Calculated properties

Formula	Space group	Functional	Result
Cd4HgSe5	I-4m2	HISS	computed band gap 1.5 eV
AlNaSe2	R3m	LDA	average electron effective mass 0.40 m_0